| Compound | Case | Theory | Remark | Result |
|---|---|---|---|---|
| aminated monoclinic HfO2(001), with 3.8 bridging NH2 and 3.8 bridging OH per nm² | reaction O-H* + MoO2Cl2 → O-MoO2Cl* + HCl at a full inhibitor layer of aniline (bound by aniline + NH2* → C6H6N* + NH3; 3.8 per nm²), less one molecule per cell,, 1.06 nm² cell, gas at 10 Pa | transition-state theory on rev-vdW-DF2//r2SCAN+rVV10 | not checked against measurements; from a constrained structure, not a true saddle; the slab has a lower form; the true top may be higher; with estimated vibrations | log10 of the net rate per site in s⁻¹, ignoring competing reactions (250 °C) -2.3; log10 of the net rate per site in s⁻¹, ignoring competing reactions (400 °C) -2.0; log10 of the net rate per site in s⁻¹, ignoring competing reactions (550 °C) -1.7 |
| methylated amorphous SiO2 with 2.8 × 10¹⁴ Si-CH3/cm² and 1.4 × 10¹⁴ OH/cm² (SiOCH model) | reaction O-H* + AlHMe2 → O-AlHMe* + CH4 (AlHMe2 = hydridodimethylaluminium) at a full inhibitor layer of (dimethylamino)trimethylsilane (bound by SiMe3(NMe2) + H* → SiC3H9* + C2H7N; 0.7 per nm²), surface cell area 1.45 nm², p = 10 Pa | transition-state theory on r2SCAN+rVV10 | not checked against measurements; one patch of a glass that a learned potential made; the slab may have a lower form; with estimated vibrations | log10 of the net rate per site in s⁻¹, ignoring competing reactions (150 °C) -8.0; log10 of the net rate per site in s⁻¹, ignoring competing reactions (250 °C) -6.8; log10 of the net rate per site in s⁻¹, ignoring competing reactions (350 °C) -5.9 |